Computed values

RhPd3 in Pm-3m, neutral Rh-on-Pd antisite defect (Rh_{Pd}), 32-atom supercell, Rh-rich conditions; r2SCAN+SOC; defect formation energy 0.2 eV
Cr2AlC in R3m, (11-20) surface, 8.4 Å film; LDA; magnetic moment per atom 0.4 μB per atom
Y8Bi2TeS5 in Immm; SevenNet-0 (machine-learned potential); transverse sound velocity vt of the polycrystalline aggregate 2.019 km/s; Debye temperature (elastic) 231.8 K
SnSi2Ge3 in Pm, neutral Ge-on-Si antisite defect (Ge_{Si}) (site 2 of 4), 24-atom supercell, elemental reference states; r²SCAN (remark: doubtful: it includes the strain energy of another functional's geometry); defect formation energy 0.0 eV